crystal  symmetry  system  theory  remark  formation enthalpy [eV]
BaCu₂O₃  Cmmm, no. 65  neutral Va_O center (3-fold site), 36-atom cell, chemical potentials of the pure elements  DFT (PBEsol)  -  1.81
KVS₂O₈  R3̄, no. 148  neutral Sᵢ center, 36-atom cell, chemical potentials of the pure elements  hybrid DFT (HSE06)  doubtful: it includes the strain energy of another functional's geometry  3.75
SrAsH  R3m, no. 160  neutral Oᵢ center, 48-atom cell, chemical potentials of the pure elements  hybrid DFT (HSE06)  doubtful: it includes the strain energy of another functional's geometry  -2.06
Ba₃MgTaNbO₉  P3m1, no. 156  neutral Va_Ba center (site 1 of 3), 30-atom cell, chemical potentials of the pure elements  DFT (PBEsol)  -  9.33
Ca₆ZrSe₈  Fm3̄m, no. 225  neutral Va_Ca center, 30-atom cell, chemical potentials of the pure elements  hybrid DFT (HSE06)  doubtful: it includes the strain energy of another functional's geometry  7.44
Si3C2Ge  Pmn21  neutral Si-on-Ge antisite, 24-atom cell, from the pure elements  DFT (r2SCAN)  -  -0.18
BaZnGa₂Al  I4̄m2, no. 119  neutral Arᵢ center, 25-atom cell, chemical potentials of the pure elements  DFT (r2SCAN)  -  4.97
Mg4Ta3TiN8  R-3m  neutral Mg vacancy (site 2 of 2), 32-atom cell, from the pure elements  PET-MAD-S 1.6 (machine-learned potential)  -  2.04